DFT results

1. Zr2GaB in R-3m: r²SCAN E_f -0.55 eV atom⁻¹
2. BaAl2HfO6 in P4/mmm, no. 123: r²SCAN E_f -3.19 eV atom⁻¹
3. LaPdPb in P-6m2: TPSS E_f -0.68 eV atom⁻¹
4. ordered Cd0.5Hg0.5S in P21/m, no. 11: rev-vdW-DF2 E_f -0.35 eV atom⁻¹
5. Cd7S3Te4 in R3m, no. 160: SevenNet-0 (machine-learned potential) E_f -0.52 eV atom⁻¹
6. VW3S4Se4 in Imm2, no. 44: r2SCAN+D3(BJ) E_f -0.83 eV atom⁻¹
7. Pd5PbP in P4/mmm, no. 123: PBEsol E_f -0.44 eV atom⁻¹
8. NiAg2In3 in P3m1, no. 156: r²SCAN E_f 0.14 eV atom⁻¹
9. CaO2 in C2/c, no. 15: MACE-MPA-0 (machine-learned potential) E_f -2.12 eV atom⁻¹; vs observed: CaO2 (I4/mmm): formation enthalpy -157.4 kcal/mol, or -2.275 eV/atom
10. NiRu4 in I4/mmm: PET-OMat-S (machine-learned potential) E_f 0.13 eV atom⁻¹
11. Pb4SnSe5 in R-3m, no. 166: r²SCAN E_f -0.62 eV atom⁻¹
12. CuFe2Se4 in C2/m, no. 12: HSE06 (remark: doubtful: the cell isn't fully relaxed) E_f -0.23 eV atom⁻¹
13. Rb2YBiS4 in P2/m, no. 10: PBEsol E_f -1.36 eV atom⁻¹
14. Ta3Sc2S6 in R32, no. 155: PET-MAD-S 1.6 (machine-learned potential) E_f -1.52 eV atom⁻¹
15. Zr6RuIn2 in P-62m, no. 189: HSE06 E_f -0.37 eV atom⁻¹
16. BaZnIn in C2/m, no. 12: WC (remark: doubtful: it includes the strain energy of another functional's geometry) E_f -0.33 eV atom⁻¹
17. Ca2N2I in C2/c, no. 15: r²SCAN E_f -1.16 eV atom⁻¹
18. Ti3SiO in Pm-3m, no. 221: optB88-vdW (remark: doubtful: it includes the strain energy of another functional's geometry) E_f -1.37 eV atom⁻¹
19. HfZr4C4As in I4/mmm, no. 139: HSE06 (remark: doubtful: it includes the strain energy of another functional's geometry) E_f -0.87 eV atom⁻¹
20. SnS in Pm-3m, no. 221: HSE06 (remark: doubtful: it includes the strain energy of another functional's geometry) E_f -0.04 eV atom⁻¹; vs observed: SnS (Pnma): formation enthalpy -100 kJ/mol (298 K)
21. Pt4AuZn3 in I4/mmm: PBEsol E_f -0.41 eV atom⁻¹
22. CoPt5Cu4 in P4/mmm: LDA (remark: doubtful: it includes the strain energy of another functional's geometry) E_f -0.09 eV atom⁻¹
23. YSc2Si4 in Immm, no. 71: LDA (remark: doubtful: it includes the strain energy of another functional's geometry) E_f -0.86 eV atom⁻¹
24. HfTiAg in I4mm: HSE06 (remark: doubtful: it includes the strain energy of another functional's geometry) E_f -0.05 eV atom⁻¹
25. LaBiO2Te in P21/m, no. 11: PBEsol E_f -1.98 eV atom⁻¹
26. Mo3Si4C7 in R3m: SevenNet-l3i5 (machine-learned potential) E_f 0.12 eV atom⁻¹
27. CaZn2O3 in Immm, no. 71: RPA@r2SCAN E_f -2.12 eV atom⁻¹
28. ordered Hf1.5Ti0.5CSe in P-3m1, no. 164: SCAN+rVV10 (remark: doubtful: it includes the strain energy of another functional's geometry) E_f -1.29 eV atom⁻¹
29. TiN in Pm-3m, no. 221: r²SCAN E_f -0.86 eV atom⁻¹; vs observed: TiN (B1, Fm-3m): formation enthalpy -337.9 kJ/mol (298.15 K)
30. In3GaAs2Sb2 in Pmm2: LDA E_f -0.15 eV atom⁻¹
31. AgCuS2 in P21/c, no. 14: LAK (remark: doubtful: it includes the strain energy of another functional's geometry) E_f -0.17 eV atom⁻¹
32. Li3AgAl4O8 in R-3m, no. 166: r²SCAN E_f -2.57 eV atom⁻¹